Calculated properties

EAM (force field) gives Co4Pt5Cu in Cm a shear modulus (Hill average) of 49.17 GPa, a Young's modulus (Hill average) of 136.4 GPa, a highest zone-centre vibration of the computed cell of 279.5 cm⁻¹, a Poisson's ratio (Hill average) of 0.387, a longitudinal speed of sound in a polycrystal of 4.037 km/s and a transverse speed of sound in a polycrystal of 1.734 km/s.
GGA-PBEsol predicts that an Au<sub>4</sub>MgTi(010) slab in Cmmm, no. 65 (4.3 Å thick layer) has a surface energy of 1.59 J/m².
optB88-vdW predicts that Ga<sub>2</sub>VZr<sub>6</sub> in P-62m, no. 189 (remark: doubtful: it includes the strain energy of another functional's geometry) has a formation energy of -0.27 eV per atom.
HSE gives a Nb<sub>6</sub>PtV(100) slab in I4/mmm, no. 139 (11.4 Å thick layer) a work function of 4.47 eV.
HSE predicts that CdHg2Zn3Te6 in Cm has a lattice constant a of 14.88 Å, a lattice constant b of 4.487 Å and a lattice constant c of 12.73 Å.
PET-MAD-S 1.6+D3(BJ) (machine-learned potential) gives the Vac<sub>S</sub><sup>0</sup> defect (site 2 of 6) in S<sub>6</sub>Se<sub>4</sub>Sn<sub>5</sub> in P3m1, no. 156 (relative to the pure elements, supercell of 45 atoms) a formation energy of 1.73 eV.
r²SCAN predicts that PbPd<sub>5</sub>Sb in P4/mmm, no. 123 has a lattice constant a of 4.085 Å, a lattice constant c of 7.505 Å, a density of 11.42 g/cm³, a mean distance to the nearest neighbour of 2.717 Å and a mean distance from Sb to its 8 nearest neighbours of 2.649 Å.
r²SCAN gives the Bi<sub>Sn</sub> defect (next to 3 Ge and 1 Si) in GeSi<sub>2</sub>Sn in P3m1, no. 156 (1 out of 12) (remark: doubtful) a substitution energy of 1.01 eV.
DFT-LDA gives Si substituting for B (site 1 of 2) in InAl3B2As6 in P1 (1 in 4) (remark: doubtful: it includes the strain energy of another functional's geometry) a substitution energy of -0.98 eV.
rVV10 gives the Zr<sub>Nb</sub> defect in I<sub>5</sub>Nb in P2<sub>1</sub>/c, no. 14 (25% Zr substitution) a calculated widest gap near the Fermi level of 0.360 eV and a calculated gap between filled and empty levels of 0.000 eV. Experiment gives undoped I5Nb (phase not stated) a band gap of 1.0 eV.
HSE predicts that La<sub>3</sub>Lu<sub>4</sub>S<sub>12</sub>Sc in Pm, no. 6 has a calculated band gap of 3.06 eV.
optPBE-vdW gives the Vac<sub>Ba</sub><sup>0</sup> defect (site 4 of 4) in AlAu<sub>3</sub>Ba<sub>4</sub> in Pmm2, no. 25 (relative to the pure elements, supercell of 32 atoms) (remark: doubtful: it includes the strain energy of another functional's geometry) a formation energy of 1.72 eV.
HSE gives the (110) surface of Sc4FeGa3 in P4/mmm (6.8 Å film) (remark: doubtful: it includes the strain energy of another functional's geometry) a surface energy of 1.15 J/m².
PET-MAD-S 1.6 (machine-learned potential) predicts that InGa4AlSb6 in Cm has a lowest optical phonon at the zone centre (negative if imaginary) of 44.62 cm⁻¹.
SG4 gives AuCu<sub>2</sub>La<sub>4</sub>Ru in Pmm2, no. 25 a volume of 24.3 Å³ per atom.
HSE predicts that the Vac<sub>Pd</sub><sup>0</sup> defect in AuPd<sub>2</sub>Si<sub>4</sub> in R-3m, no. 166 (relative to the pure elements, supercell of 28 atoms) (remark: doubtful: it includes the strain energy of another functional's geometry) has a formation energy of 2.03 eV.